Simulation summary

compound	space group	system	theory	remark	CBM effective mass [m_e]
FSeY	C2/m, #12	-	HSE06+D3(BJ)	-	0.65
C26H8Br2F14N2O4	P-1, #2	1 GPa	mBEEF	doubtful	2.40
tetragonal urea (CH4N2O)	-	1 GPa	r²SCAN+D3(BJ)	-	0.76
ordered In0.4Ga0.6P0.8Sb0.2	Cm, #8	under uniaxial strain of -1.2% in the [010] direction	r2SCAN	-	0.09
Mg2Hg2Se3S	Pm	-	PBEsol	-	0.09
Ag2Cr2S6Sn	C2/c, #15	-	PBEsol	-	0.79
Mn2O6TiZn	R3, #146	-0.75% (0001) biaxial strain	r²SCAN+rVV10	-	2.10
double perovskite La2LiO6Ru	-	under uniaxial strain of +2% in the [100] direction	PBEsol	doubtful: the gap is so narrow that the bands may be inverted	1.29
Mg3O8P2	Cmce, #64	-1% (001) biaxial strain	PBEsol	-	0.44
AlO3Sc	R-3, #148	-	PBEsol	-	3.70
Ag2SnTe4Ti	Fmm2, #42	-	r2SCAN	doubtful	0.78
CaMgMo2N6	P1, #1	-	SCAN	-	0.81
Bi2Sb2Sc2Te9	Cm, #8	-	r²SCAN+D3(BJ)	-	1.02
cubic Cl3CsPb	Pm-3m, #221	-	PBEsol	-	0.24
MgCu2SiSe4	Pmn21	+1% uniaxial strain along [010]	PBEsol	-	0.12
Al2GaLuN4	Cmmm, #65	-	r2SCAN	-	0.37
Ag2BeGeSTe3	P1, #1	-	r2SCAN	-	0.31
LiLuS2	R-3m, #166	-	LDA	-	0.38
hexachlorobenzene (C6Cl6)	-	+1% (100) biaxial strain	r²SCAN+D3(BJ)-ATM	-	0.80
1:2 ordered perovskite Ba3MgO9Ta2	-	9 GPa	HSE06	-	0.64
Ba3Gd2Se6	I4/mmm, #139	-	PBEsol	-	0.91
C4H5BrClN3	P-1	at 0.5 GPa	r²SCAN+rVV10	-	3.66
ordered AlP0.2As0.4Sb0.4	I-4m2, #119	fixed Ga5PAs2Sb2 cell	M11-L	-	0.29
Ge5SeSnTe5	Cm, #8	-	r2SCAN	doubtful	0.18
Bi2GaIS4	C2/m, #12	-	BLYP	-	0.39
AlBaInO4	I4mm, #107	-	r2SCAN	-	0.32
NO2	P-1	at 1.5 GPa	rVV10	doubtful	1.84
CdPb5Se6	C2/m, #12	-	EV93	doubtful	0.25
AsRhTh	F-43m, #216	fixed ThRhSb cell	TASK	-	0.07
Na2TlPO4	I-42m	-	optPBE-vdW	-	0.68
ordered In0.5Al1.5S0.5Te2.5	Cm, #8	1.5 GPa	HSE06	doubtful	0.26
HfO6SnZr	P3m1, #156	-	r²SCAN+rVV10	-	0.74